Computed values

PbSnCd2Ge2P2As2 in No. 1, ε_biax = +1.6% in the (100) plane, all other strains zero by r²SCAN → average nearest-neighbor distance 2.544 angstrom, minimum first-shell distance around P 2.433 angstrom, d_max from P to its first coordination shell 2.737 angstrom
Rb2K2Sr3CaBi4 in Fmm2, on the lattice of Rb2K2Sr3CaSb4 by r²SCAN → average nearest-neighbor distance 3.371 angstrom, mean first-shell distance at the Bi site 3.466 angstrom
Al2NP in No. 31, constrained to the Ga2NP lattice by r²SCAN → average nearest-neighbor distance 2.040 angstrom, mean first-shell distance at the Al site 2.019 angstrom
Bi2Co2VTi in No. 115, constrained to the TiVCo2Sb2 lattice by r²SCAN → average nearest-neighbor distance 2.525 angstrom, mean Bi-site bond distance (CN = 4) 2.526 angstrom
YSi2 in No. 191, shear strain of +3.6% between the [0001] and [1-100] directions by r²SCAN → average nearest-neighbor distance 2.579 angstrom, minimum first-shell distance around Y 3.031 angstrom, d_max from Y to its first coordination shell 3.140 angstrom
cubic Ca2Sn in Fm-3m, +2% uniaxial strain along [001], other dimensions held by r²SCAN → average nearest-neighbor distance 3.293 angstrom, minimum first-shell distance around Ca 3.293 angstrom, d_max from Ca to its first coordination shell 3.293 angstrom
CsKLi2O2 in Cm, on the lattice of CsKIn2O2 by HSE06 → average nearest-neighbor distance 2.220 angstrom, mean Li-site bond distance (CN = 3) 1.957 angstrom
Hg6S3Se2Te in No. 157, constrained to the Cd6S3Se2Te lattice by r²SCAN → average nearest-neighbor distance 2.591 angstrom, mean Hg-site bond distance (CN = 4) 2.634 angstrom
Ti in No. 191, under uniaxial strain of +2.4% in the [1-100] direction, other dimensions fixed by r²SCAN → average nearest-neighbor distance 2.710 angstrom, minimum first-shell distance around Ti 2.653 angstrom, d_max from Ti to its first coordination shell 3.047 angstrom
SnMgBaSe4 in No. 125, constrained to the BaMgTiSe4 lattice by r²SCAN → average nearest-neighbor distance 2.677 angstrom, mean Sn-site bond distance (CN = 4) 2.541 angstrom
ZnPt2Ba2 in No. 166, constrained to the Ba2Rh2Zn lattice by r²SCAN → average nearest-neighbor distance 2.853 angstrom, mean Pt-site bond distance (CN = 7) 2.831 angstrom
Y2O2ClI in P4mm, on the lattice of La2O2ClI by r²SCAN → average nearest-neighbor distance 2.631 angstrom, mean Y-site bond distance (CN = 4) 2.288 angstrom
AlB2-type NbB2 in P6/mmm, +2.4% shear strain between [11-20] and [0001] by r²SCAN → average nearest-neighbor distance 2.000 angstrom, minimum first-shell distance around Nb 2.418 angstrom, d_max from Nb to its first coordination shell 2.468 angstrom
ZnCoZrSc in No. 99, shear strain of +4.5% between the [001] and [100] directions by r²SCAN → average nearest-neighbor distance 2.745 angstrom, minimum first-shell distance around Zn 2.833 angstrom, d_max from Zn to its first coordination shell 3.315 angstrom
Pt4Mo in No. 87, ε_biax = +1% in the (001) plane, all other strains zero by r²SCAN → average nearest-neighbor distance 2.755 angstrom, minimum first-shell distance around Mo 2.768 angstrom, d_max from Mo to its first coordination shell 2.819 angstrom
SrSi2 in No. 186, constrained to the BaSi2 lattice by r²SCAN → average nearest-neighbor distance 2.748 angstrom, mean Sr-site bond distance (CN = 16) 3.715 angstrom
HfGeSe4 in I41/a, +2.4% uniaxial strain along [100], other dimensions held by r²SCAN → average nearest-neighbor distance 2.503 angstrom, minimum first-shell distance around Hf 2.723 angstrom, d_max from Hf to its first coordination shell 2.921 angstrom
TaHfN in No. 31, constrained to the HfZrN lattice by r²SCAN → average nearest-neighbor distance 2.236 angstrom, mean Ta-site bond distance (CN = 3) 2.237 angstrom
Ba2AlBiO6 in Fm-3m, on the lattice of Ba2ScBiO6 by r²SCAN → average nearest-neighbor distance 2.224 angstrom, mean Al-site bond distance (CN = 6) 2.021 angstrom
BeSiB in No. 216, constrained to the BeAlB lattice by r²SCAN → average nearest-neighbor distance 2.143 angstrom, mean Si-site bond distance (CN = 4) 2.143 angstrom
PtTa3Hf2 in No. 166, constrained to the Hf2V3Pt lattice by r²SCAN → average nearest-neighbor distance 2.701 angstrom, mean Ta-site bond distance (CN = 6) 2.570 angstrom
3R-WS2 in R3m, +6.75% shear strain between [11-20] and [0001] by HSE06+D3 → average nearest-neighbor distance 2.389 angstrom, minimum first-shell distance around W 2.388 angstrom, d_max from W to its first coordination shell 2.393 angstrom
SnGe3 in R-3m, +3% uniaxial strain along [11-20], other dimensions held by r²SCAN → average nearest-neighbor distance 2.506 angstrom, minimum first-shell distance around Ge 2.469 angstrom, d_max from Ge to its first coordination shell 2.630 angstrom
AlCa2AsO6 in No. 225, constrained to the Sr2AlAsO6 lattice by r²SCAN → average nearest-neighbor distance 2.017 angstrom, mean Ca-site bond distance (CN = 12) 2.667 angstrom
TiCaO3 in No. 148, constrained to the CaZrO3 lattice by r²SCAN → average nearest-neighbor distance 1.992 angstrom, mean Ti-site bond distance (CN = 6) 2.077 angstrom
Cs2RbRhF6 in R-3, +1.5% shear strain between [11-20] and [0001] by PBEsol → average nearest-neighbor distance 2.272 angstrom, minimum first-shell distance around Rb 2.602 angstrom, d_max from Rb to its first coordination shell 2.648 angstrom
L10 MnIr, shear strain of +3.6% between the [110] and [001] directions by r²SCAN → average nearest-neighbor distance 2.602 angstrom, minimum first-shell distance around Mn 2.602 angstrom, d_max from Mn to its first coordination shell 2.762 angstrom
C in No. 227, shear strain of +4.5% between the [110] and [001] directions by r²SCAN → average nearest-neighbor distance 1.514 angstrom, minimum first-shell distance around C 1.514 angstrom, d_max from C to its first coordination shell 1.575 angstrom
Ru2CuAl in I4/mmm, on the lattice of Pt2CuAl by r²SCAN → average nearest-neighbor distance 2.638 angstrom, mean Ru-site bond distance (CN = 12) 2.701 angstrom
PtTiBa2O6 in No. 225, constrained to the Ba2ZrPtO6 lattice by r²SCAN → average nearest-neighbor distance 2.207 angstrom, mean Ti-site bond distance (CN = 6) 2.024 angstrom
SnNi3N in No. 221, ε_biax = +3% in the (111) plane, all other strains zero by r²SCAN → average nearest-neighbor distance 2.130 angstrom, minimum first-shell distance around N 1.972 angstrom, d_max from N to its first coordination shell 1.972 angstrom
ScAlO3 in P21/m, +3% biaxial strain in the (100) plane, other dimensions held by r²SCAN → average nearest-neighbor distance 1.876 angstrom, minimum first-shell distance around O 1.775 angstrom, d_max from O to its first coordination shell 2.192 angstrom